r²SCAN+rVV10 run on rubidium potassium holmium fluoride Rb2KHoF6 (P21/c) finished: modulus of rigidity (G) = 13 GPa, tensile modulus = 36 GPa
DFT (r2SCAN) run on Ru-Nb-Al compound Ru2NbAl (Fm-3m) finished: modulus of rigidity (G) = 135 GPa, tensile modulus = 343 GPa
DFT (r2SCAN) run on scandium aluminum oxide ScAl3O6 (R3) finished: modulus of rigidity (G) = 127 GPa, tensile modulus = 322 GPa
DFT (r2SCAN) run on Li-Pd compound LiPd (P-6m2) finished: modulus of rigidity (G) = 36 GPa, tensile modulus = 94 GPa
r²SCAN+rVV10 run on CaHBO3 (P21) finished: modulus of rigidity (G) = 35 GPa, tensile modulus = 90 GPa
DFT-PBE run on beryllium boride Be3B8 (P-43m), ISPIN = 1 finished: modulus of rigidity (G) = 171 GPa, tensile modulus = 406 GPa
r²SCAN+U run on orthorhombic chromium molybdate finished: modulus of rigidity (G) = 34.1 GPa, tensile modulus = 81 GPa
r²SCAN+rVV10 run on FeGa2Se4 (P-42c) finished: modulus of rigidity (G) = 22 GPa, tensile modulus = 57 GPa
DFT-PBE run on HoAu3 (Pmma) finished: modulus of rigidity (G) = 24.6 GPa, tensile modulus = 68 GPa
DFT (r2SCAN) run on V2MnRu4Sn (P4/mmm) finished: modulus of rigidity (G) = 107 GPa, tensile modulus = 277 GPa
r²SCAN+rVV10 run on magnesium vanadium oxide MgVO3 (Cmcm) finished: modulus of rigidity (G) = 36 GPa, tensile modulus = 97 GPa
r²SCAN+rVV10 run on Ga2LiBrCl6 (Cc) finished: modulus of rigidity (G) = 2.9 GPa, tensile modulus = 7.7 GPa
DFT (r2SCAN) run on Fe-Mn-Ga compound Fe2MnGa (P4/mmm), ISPIN = 1 finished: modulus of rigidity (G) = 107 GPa, tensile modulus = 282 GPa
DFT-PBE run on cubic Laves phase Mn2Zr finished: modulus of rigidity (G) = 41.8 GPa, tensile modulus = 116 GPa
DFT (r2SCAN) run on scandium antimonide Sc2Sb (P4/nmm) finished: modulus of rigidity (G) = 47 GPa, tensile modulus = 117 GPa
DFT (r2SCAN) run on Au-Pd-Sn compound Au2PdSn (Pmmn) finished: modulus of rigidity (G) = 23 GPa, tensile modulus = 66 GPa